Within HSE06 (partly with r2SCAN force constants) + T-matrix and Boltzmann transport, Na_Si in 4H-carborundum (4H polytype, quasi-cubic (k) Si site, neutral, 3 unpaired electrons, 1e20 defects/cm³) (remark: the same calculation in r2SCAN missed its lab check; leaves out scattering by the defect's spin or reorientation; the change in the bonds probably reaches beyond the atoms calculated; from a small supercell, whose images affect the defect strongly) is found to have a mode-averaged phonon scattering rate at 2 THz due solely to defect-induced mass disorder of 0.0023 ns⁻¹, a mode-averaged phonon scattering rate at 3 THz due solely to defect-induced mass disorder of 0.012 ns⁻¹, a mode-averaged phonon scattering rate at 4 THz due solely to defect-induced mass disorder of 0.040 ns⁻¹, a mode-averaged phonon scattering rate at 6 THz due solely to defect-induced mass disorder of 0.23 ns⁻¹, a mode-averaged phonon scattering rate at 8 THz due solely to defect-induced mass disorder of 1.3 ns⁻¹ and a mode-averaged phonon scattering rate at 12 THz due solely to defect-induced mass disorder of 7.4 ns⁻¹.